r²SCAN+rVV10 with HSE06 band edges gives Pnma YF3(010) on Fm-3m GeTe(100) a ΔEv (YF3 relative to GeTe) of -6.72 eV and a ΔEc (YF3 relative to GeTe) of 3.32 eV.
r²SCAN+rVV10 predicts that a SiS2(100)/Sb2Te3(0001) junction has a W_sep of 0.136 J m-2, a shortest film–substrate distance of 3.74 Å and an interfacial dipole energy of -0.0608 eV.
r²SCAN+rVV10 predicts that a RbTbS2(0001)/MgI2(0001) junction has a W_sep of 0.150 J m-2, a shortest film–substrate distance of 3.86 Å and an interfacial dipole energy of -0.469 eV.
r²SCAN with HSE06 band edges predicts that the amorphous Al2O3/LaMg interface (remark: a learned potential made the glass; doubtful) has a ΦBp of 5.03 eV.
r²SCAN+rVV10 with HSE06 band edges gives P-42m AgIn5Se8(001) on F-43m ZnSe(100), fit 2 a ΔEv (AgIn5Se8 relative to ZnSe) of -1.23 eV and a ΔEc (AgIn5Se8 relative to ZnSe) of -2.39 eV.
r²SCAN+rVV10 with HSE06 band edges gives the BeAl2O4(100)/Cd(0001) interface a ΦBn of 4.35 eV.
r²SCAN+rVV10 gives a Ni2Si(001)/CaTa4O11(11-20) junction a shortest film–substrate distance of 1.65 Å.
DFT-r2SCAN gives the (211) surface of B2 CaCd (Pm-3m) a work function φ of 3.05 eV.
r²SCAN+rVV10 predicts that Fm-3m Cu(111) on Pm-3m TbZn(111) has a W_sep of 2.94 J m-2, a shortest film–substrate distance of 2.44 Å and a contact potential difference of 1.10 eV.
r²SCAN+rVV10 predicts that chalcopyrite MgGeAs2 has a density ρ of 4.20 g/cm³, a signed distance to the hull of all other phases (positive above) of 13 meV/atom and a cohesive energy per atom of 3.35 eV per atom.
r²SCAN+rVV10 predicts that P63/mmc Hf(0001) on Pnna BiTaO4(010), fit 2 has a shortest film–substrate distance of 1.96 Å and an interfacial dipole energy of 1.83 eV.
r²SCAN+rVV10 with HSE06 band edges predicts that the Gd2Ti2O7(110)/BaSnO3(110) heterojunction (remark: 4f levels left out) has a ΔEv (Gd2Ti2O7 relative to BaSnO3) of 0.0272 eV and a ΔEc (Gd2Ti2O7 relative to BaSnO3) of 1.93 eV.
r²SCAN+rVV10 predicts that a Bi2OS2(001)/SiSe2(110) junction has a W_sep of 0.199 J m-2, a shortest film–substrate distance of 3.60 Å and an interfacial dipole energy of 0.0918 eV.
r²SCAN+rVV10 predicts that the Al-terminated Ti3AlC2(0001)/NiAl(110) interface has a W_sep of 2.93 J m-2, a metal–substrate work of adhesion Wa (not exceeding 2σ_metal) of 2.93 J m-2, a θc of 62.3 deg and a vertical distance across the interface of 2.08 Å.
r²SCAN+rVV10 with HSE06 band edges gives the PtGe(101)/CuCl(110) contact (remark: this method failed a lab check: a barrier's change between two metals on one substrate) a ΦBn of 1.36 eV and a ΦBp of 1.00 eV.
r²SCAN+rVV10 gives a Na2Te(111)/CuInS2(101) junction a W_sep of 0.382 J m-2, a shortest film–substrate distance of 2.62 Å and an interfacial dipole energy of -1.64 eV.
r²SCAN+rVV10 with HSE06 band edges predicts that the PdS2(001)/Sr2Ge(001) heterojunction has a ΔEv (PdS2 relative to Sr2Ge) of -0.338 eV and a ΔEc (PdS2 relative to Sr2Ge) of -0.215 eV.
DFT-r2SCAN predicts that Sc2Sn (Pnma) (remark: the magnetic order is undecided) has a site magnetic moment (max.) of 0.07 μB, a magnetization of 0.02 T, an abs((N_↑ − N_↓)/(N_↑ + N_↓)) at EF of 39 % and an energy of the lowest non-ferromagnetic order relative to the ferromagnetic state of 0.0 meV per magnetic atom.
r²SCAN+rVV10 with HSE06 band edges gives the Nb3B4(101)/La2O2Se(0001) contact (remark: this method failed a lab check: a barrier's change between two metals on one substrate) a ΦBn of 1.15 eV and a ΦBp of 2.11 eV.
r²SCAN+rVV10 predicts that a TbHg(100)/MgGeAs2(001) junction (remark: this method failed a lab check: work of separation) has a W_sep of 3.20 J m-2.
r²SCAN+rVV10 with HSE06 band edges predicts that the MoSe2(0001)/ZrSe2(0001) heterojunction has a ΔEv (MoSe2 relative to ZrSe2) of 0.429 eV and a ΔEc (MoSe2 relative to ZrSe2) of 0.984 eV.
r²SCAN+rVV10 with HSE06 band edges gives the tetragonal PbTiO3(100)/cubic ZnS(110) heterojunction a ΔEv (PbTiO3 relative to ZnS) of -0.213 eV and a ΔEc (PbTiO3 relative to ZnS) of -0.759 eV.
r²SCAN+rVV10 with HSE06 band edges gives P-3m1 SrMg2Bi2(0001) on Pnnm CaBr2(100), fit 2 a ΔEv (SrMg2Bi2 relative to CaBr2) of 3.48 eV and a ΔEc (SrMg2Bi2 relative to CaBr2) of -1.84 eV.
r²SCAN+rVV10 predicts that P-6m2 TaN(10-11) on I-42d CdSiAs2(110) has a shortest film–substrate distance of 2.52 Å and an interfacial dipole energy of -0.442 eV.